RPBE on r2SCAN+rVV10 geometries run on (100)-oriented tetragonal ZrO2 film (P42/nmc) sandwiched between short-circuited nitrogen-terminated TiN(111) electrodes, 8 cation planes, film clamped to the polar phase's lattice, pseudocubic indices, fourfold axis in-plane along the polar phase's long axis, rock-salt TiN strained to the film, abrupt single-domain model (remark: not checked against measurements; an electrode reconstructed; an electrode reconstructed in the reference capacitor) finished: change in the capacitor's total energy on going from the polar film to this phase = -46 meV per formula unit, areal interface-plus-field energy relative to the polar capacitor = -0.85 J m⁻²